Computed values

## added carbon atom in amorphous Ta50N32O18, single cell, most stable site, Ta neighbors at 2.09, 2.10, 2.20, 2.21, 2.22, 2.27 Å, ZPE not included
RPBE on rescaled r2SCAN geometries results
remark: not checked against measurements; a most stable site has a host atom moved to another place, and a lower one may have been missed; a learned potential made the glass
solution energy per atom at the lowest-energy site, referenced to diamond: -1.12 eV

## cubic GaN (110) slab model (rock salt, Fm-3m, 16 cation layers, no substrate), bare surfaces
r2SCAN+rVV10 results
remark: not checked against measurements; the film's outer layers changed phase
surface excess energy per unit area relative to the parent crystal, averaged over both sides: 1.184 J m-2
E_rel (ref. bulk WZ, P63mc): 983.9 meV per cation
absolute vacuum-level difference between the two surfaces: 0.00 eV

## amorphous In-Ga-Zn-O (In:Ga:Zn = 1:1:2), O atom (of a hydroxyl; neighbours Zn at 1.90 Å (which has 4 O), Zn at 2.03 Å (4 O), Zn at 2.19 Å (4 O); H at 1.001 Å; 1.0 Å from the defect) at interstitial H (charge -1; as a hydroxyl; nearest metals Zn at 2.4 Å, Zn at 2.5 Å, Zn at 2.6 Å, Zn at 2.7 Å and In at 2.8 Å)
r²SCAN results
remark: not checked against measurements; a learned potential made the glass; it may ionize in a larger cell; metals trap two of the electrons, and in HSE06 such forms are almost never as stable as charge +1; without the cell's charged background, about 0.2 eV higher per unit of positive charge; with the core hole its sign may differ
initial-state chemical shift of the O 1s binding energy from its mean in the defect-free film: 0.04 eV
initial-state ΔBE(O 1s) vs. the same atom without the defect: -0.35 eV

## periclase (MgO), substitutional N on the O site adjacent to substitutional Al on the Mg site (N_O–Al_Mg), lowest formation energy configuration for each q
HSE06 results
remark: the pair may not be bound; not checked against measurements
defect relaxation volume in charge state +2 at EF = E_VBM: 2.8 Å^3
defect relaxation volume in charge state +2 at EF = E_CBM: 23.4 Å^3